## aluminum adatom on free-standing single-layer 1T-PtS$_2$
HSE results
most positive thermodynamically stable charge: 1 e
minimum stable charge state: -1 e

## clean Pt(111) surface, one impact of a neutral 14.3 eV Xe atom, incident at 45° from the normal, on a line that passes 1.71 Å from Pt at the top and 0.47 Å from Pt at the top, slab at 0 K, depths below the host's highest atom, negative above it
r2SCAN molecular dynamics results
remark: one trajectory, not a mean
depth z of the projectile 245.1 fs into the simulation: -4.64 angstrom

## gaseous MnO(OH)2, name: dihydroxooxomanganese
CCSD(T)//ωB97X-D3(BJ) results
remark: not checked against measurements; a large triples correction; spin-contaminated; a ground state's spin is unsure
adiabatic IE: 9.72 eV

## sigma-11 coincidence site lattice boundary on (113) with symmetric tilt about [1$\bar{1}$0] in fcc silver
r²SCAN results
min. Ag-Ag interatomic distance, d$_{min}$: 2.74 angstrom

## Al(CH$_3$)F$_2$ on Mo(110)
optB88-vdW//rev-vdW-DF2 results
remark: the same calculation in rev-vdW-DF2 missed its lab check on binding energies; some starts fell apart, so it may be short-lived
free energy of adsorption with harmonic vibrational contributions at 200 °C and 10 Pa: -0.56 eV
free energy of adsorption with harmonic vibrational contributions at 300 °C and 10 Pa: -0.30 eV
free energy of adsorption with harmonic vibrational contributions at 400 °C and 10 Pa: -0.05 eV

## otherwise H-covered 4H-SiC(000-1) with bilayer steps, reaction Si2H6(g) → SiH3* + SiH3* (dissociative adsorption; SiH3 goes to the C atom and SiH3 to the Si atom) at an atom of a step's edge and a top atom bonded to it (bare Si and bare C), 2.62 nm² cell
HSE06-D3(BJ)//r2SCAN+rVV10 results
remark: not checked against measurements
reactant adsorption energy (negative if bound): -0.85 eV
energy change from the separated reactants to the product, at the best site located: -3.33 eV

## free-standing HfO$_2$ slab (parent phase: monoclinic P21/c, orientation: (111), cation layers: 3), in-plane lattice relaxed, with areas as cut, bare
r2SCAN+rVV10 results
remark: not checked against measurements
interlayer spacing between cation layers 1 and 2 (numbered from the surface, averaged over both faces): 2.852 angstrom

## bare AlN(0001)-2×2 surface with Al adatoms, reaction GeH4(g) → GeH3* + H* (dissociative adsorption; GeH3 goes to the Al rest atom and H to the Al adatom) at an adatom and the nearest rest atom (bare Al and bare Al), 1.00 nm² cell
ωB97M-V//r2SCAN+rVV10 results
remark: r2SCAN+rVV10 missed its lab check on barriers; one fragment hasn't reached its own site; other bonds change too; the product isn't quite the equation's
activation energy of the reverse reaction: 1.36 eV

## amorphous SiO$_2$ surface with an OH density of 4.1 nm⁻², reaction [C8H10O2Si]H* + RuO4 → [C8H10O2Si]ORuO2(OH)* at a full inhibitor layer of trimethoxy(phenyl)silane (bound by SiPh(OMe)3 + H* → SiC8H11O2* + CH4O; 2.1 per nm²), less one molecule per cell,, 1.45 nm² cell
r2SCAN+rVV10 results
remark: one patch of a glass that a learned potential made; the reference layer relaxed to a lower form; the slab has a lower form
Bader net atomic charge of the reacting C at the saddle point: 0.54 e
Bader net atomic charge of the reacting H at the saddle point: 0.38 e

## reaction NH3* + Cl* → NH2* + HCl* on Mo/Si-terminated tetragonal MoSi2(110)
optB88-vdW//rev-vdW-DF2 results
remark: the same calculation in rev-vdW-DF2 missed its lab check
activation energy relative to the separately adsorbed reactants: 1.58 eV

## amorphous InGaZnO4, O atom (bonded to 2 Ga and 1 Zn; 3.80 Å from the defect) at interstitial H (charge +1; as a hydroxyl; nearest metals Zn at 2.2 Å, In at 2.5 Å, In at 2.6 Å, Ga at 2.6 Å and In at 2.7 Å)
r²SCAN results
remark: not checked against measurements; a learned potential made the glass; without the cell's charged background, about 0.2 eV higher per unit of positive charge; with the core hole its sign may differ
initial-state O 1s core-level binding energy shift relative to the O average in the defect-free film: 0.49 eV
O 1s BE shift (initial state only, same atom, defective minus pristine): 0.28 eV

## Al/Ta co-doped tetragonal Hf$_{0.5}$Zr$_{0.5}$O$_2$ (P42/nmc) with 6.25% Al and 6.25% Ta on the cation sites, clamped to the polar phase's (001) plane at +2% biaxial strain, in its own lowest orientation, one quasi-random Hf14Zr14Al2Ta2O64 cell
HSE06 on r2SCAN+rVV10 geometries results
remark: not checked against measurements; the tetragonal cell is distorted, and is tetragonal only on average
computed energy band gap (counting any defect levels): 5.57 eV

## clean (100) surface of TiN, MoCl5 adsorbed on a full inhibitor layer of 3-hexyne (bound by hexyne → C6H9* + ½ H2; 2.8 per nm²), less one molecule per cell,, 1.78 nm² cell
transition-state theory on optB88-vdW//r2SCAN+rVV10 results
remark: not checked against measurements; its electronic state is in doubt; with estimated vibrations
E$_a$(molecular desorption, 400 °C) in the Arrhenius rate law: 4.69 eV
log10 of the first-order rate constant for molecular desorption in s⁻¹ at 250 °C: -25.9
log10 of the first-order rate constant for molecular desorption in s⁻¹ at 400 °C: -15.8
log10 of the first-order rate constant for molecular desorption in s⁻¹ at 550 °C: -9.4

## CHCHCH adsorbed on Al/Co-terminated CoAl(110)
RPBE//rev-vdW-DF2 results
remark: the same calculation in rev-vdW-DF2 missed its lab check
formation energy relative to CH$_4$(g) and H$_2$(g): 4.37 eV

## theta-aluminum oxide, V$_\text{Al}$–V$_\text{O}$ center, charge +1, spin 1, on the Al site with 4 O at a mean 1.77 Å and the O site with 3 Al at a mean 1.83 Å, about C1 symmetry, nucleus: O with 2 Al at 1.89 to 1.90 Å, with the most spin
HSE results
p-orbital spin population in the atom's PAW sphere: 0.714 electrons

## ZrAl3 [I4/mmm], (103) surface, outer planes as cut: Al/Al/Al/Al at depths of 0.0/0.4/0.8/1.2 Å, number 1 by rising energy of 2 such terminations, which differ deeper down, axes: 4.0 × 4.0 × 17.3 Å
RPBE//rev-vdW-DF2 results
remark: not checked against measurements
surface formation energy (at mid-range chemical potentials): 1.40 J/m²

## substrate-free film of 12 cation planes cut parallel to (100) from a halite-type MgO crystal (Fm-3m), bare
r2SCAN+rVV10 results
remark: not checked against measurements
layer-averaged bond length for cation layer 1 (layer 1 outermost, both faces averaged): 2.091 angstrom
layer-averaged bond length for cation layer 2 (layer 1 outermost, both faces averaged): 2.097 angstrom
layer-averaged bond length for cation layer 3 (layer 1 outermost, both faces averaged): 2.093 angstrom
layer-averaged bond length for cation layer 4 (layer 1 outermost, both faces averaged): 2.093 angstrom
layer-averaged bond length for cation layer 5 (layer 1 outermost, both faces averaged): 2.093 angstrom
layer-averaged bond length for cation layer 6 (layer 1 outermost, both faces averaged): 2.093 angstrom

## Si dangling bond (three O back bonds) near the SiO$_2$/Si(001) interface (model 2), 2.6 Å into the amorphous SiO2 from interface 1, total charge 0, reaction: Si-H + HCl → Si-Cl + H2
HISS results
remark: one path at one site in one model; not checked against measurements
ΔE‡ (forward): 2.06 eV
reverse reaction barrier: 2.50 eV
energy change of the reaction (products minus reactants): -0.44 eV

## gas-phase dissociation iPrCp⁺ (rearranged) → C8H10⁺ (SMILES CC(C)C1=CC=C[C]1) (rearranged) + H, parent molecule: isopropylcyclopentadienyl radical
ωB97M-V//ωB97X-D3(BJ) results
remark: not checked against measurements
energy of dissociation at 0 K: 5.01 eV

## RuI2 adsorbed on Ru/Si-terminated CsCl-type RuSi(110)
rev-vdW-DF2 results
net Bader charge of the adsorbate: -0.87 e
ΔΦ upon adsorption (1 adsorbate per 0.97 nm²): -0.13 eV
largest harmonic frequency of the adsorbed species: 239 cm^-1

## GaMe3 adsorbed on Si0.5Ge0.5(100)-(2×1), with one H on each dimer atom, coverage 0.82 per nm², intact
ωB97M-V//r2SCAN+rVV10 results
remark: not checked against measurements; one random arrangement of the alloy; at best metastable, as a reacted form is lower in r2SCAN+rVV10
adsorption energy E$_{ads}$ (negative = exothermic): -0.54 eV

## gas-phase dissociation V(OiPr)3⁻ → V(OiPr)2 + OiPr⁻
ωB97M-V//ωB97X-D3(BJ) results
remark: not checked against measurements
energy of dissociation at 0 K: 2.69 eV

## aqueous conversion of [In(C3H6NO2)(H2O)4]²⁺ (octahedral, singlet, ligand bound by 1 amine N and 1 carboxyl O) to [In(C3H7NO2)(OH)(H2O)4]²⁺ (octahedral, singlet, ligand bound by 1 carboxyl O, protonated at amine N), balanced by liquid water; ligand, in any protonation state: L-alaninate
PBE0-D3(BJ)/SMD//B3LYP-D4 with no outer waters results
remark: not checked against measurements
ΔG° at 25 °C: 5.2 kJ/mol

## asymmetric 40.5° grain boundary (5 -14 3)/(-5 -13 6) (Σ23) in fcc Au
r²SCAN results
largest interstitial void radius (void center to nearest nucleus): 2.41 angstrom

## dinickel silicide (Ni$_2$Si) [Pnma], 0.2 at.% excess Ni
r2SCAN + dilute-defect thermodynamics results
remark: this method missed its lab check on diffusion in compounds; a lower path may exist
effective activation energy for Si vacancy-mediated diffusion along the a axis at 300 °C (formation + migration): 2.60 eV
Arrhenius activation energy of D$_a$ for the Ni antisite-vacancy pair at 300 °C, including defect formation and migration: 2.71 eV
total effective activation energy along a for diffusion by vacancy pairs (divacancies) at 300 °C, formation plus migration: 2.54 eV

## gas-phase dissociation Mo(NtBu)2(NMe2)2⁻ → Mo(NtBu)(NMe2)2 + NtBu⁻
ωB97M-V//ωB97X-D3(BJ) results
remark: not checked against measurements; a ground state's spin is unsure
energy of dissociation at 0 K: 4.94 eV

## layered hexagonal phase of GaN containing magnesium at 8.33% and hafnium at 8.33% of the cation sites, constrained to stay flat, stress-free, one quasi-random Ga40Mg4Hf4N48 cell
r2SCAN+rVV10 results
effective coordination number (ECN) of N: 3.8
mean bond distance of N to its bonded neighbours: 1.976 angstrom

## V$_2$GeC [P6$_3$/mmc], r2SCAN structure
LAK + Boltzmann transport with a constant relaxation time results
remark: the same calculation in r2SCAN missed its lab check on Hall coefficients for a constant mean free path; the mean Hall coefficient's sign depends on the scattering that is assumed
low-field Hall coefficient R$_0$ for H ∥ a at T = 295 K: -0.520 ×10⁻¹⁰ m³/C
low-field ordinary Hall coefficient R$_H$ at 295 K for B ∥ c: -0.455 ×10⁻¹⁰ m³/C
directionally averaged low-field Hall coefficient R$_0$ at T = 295 K: -0.498 ×10⁻¹⁰ m³/C

## a-Si$_4$O$_5$N$_2$, one NH3 molecule, at one cell's lowest site, centred 2.17 Å from the nearest atom of the undisturbed glass, closest contact N to Si 1.98 Å, at rest
r2SCAN+rVV10 results
remark: a learned potential made the glass
highest harmonic vibrational wavenumber of the guest in the rigid glass: 3480 cm^-1
harmonic wavenumber ν̃ of the 2nd highest guest mode in a rigid glass matrix: 3440 cm^-1
3rd highest harmonic frequency of the guest (host atoms fixed): 3350 cm^-1
4th highest harmonic normal-mode frequency of the gas species with the glass network fixed: 1630 cm^-1
5th highest harmonic normal-mode frequency of the gas species with the glass network fixed: 1610 cm^-1
6th highest harmonic normal-mode frequency of the gas species with the glass network fixed: 1350 cm^-1

## gaseous CrF2, name: chromium difluoride
ωB97M-V//ωB97X-D3(BJ) results
weight of Cr-centered 3d orbitals in the vertical-ionization hole orbital: 57 %
weight of Cr-centered 4s orbitals in the vertical-ionization hole orbital: 24 %
weight of F-centered 2p orbitals in the vertical-ionization hole orbital: 12 %
vacated-MO fraction outside the free atoms' occupied AO shells (vertical ionization): 6 %
rms radius of the hole orbital for vertical ionization: 1.2 angstrom

## Cu_W in a-Ta$_{40}$W$_{35}$Si$_{25}$, mean over sites
r²SCAN results
remark: not checked against measurements; a learned potential made the glass; only 2 sites gave a value
E$_{sub}$ with μ_Cu and μ_W set to the bulk elements: 0.19 eV

## the reactant complex of the gas-phase reaction WCl5 + Si(CH3)(OSiH3)3 → W(CH3)Cl4 + SiCl(OSiH3)3, doublet; second reactant: a molecular model of a methyl; surface modeled: a low-k organosilicate
PBE0-D3(BJ)//ωB97X-D3(BJ) results
remark: not checked against measurements; strong spin-orbit coupling is left out
enthalpy relative to the separated reactants at 298 K: -48.1 kJ/mol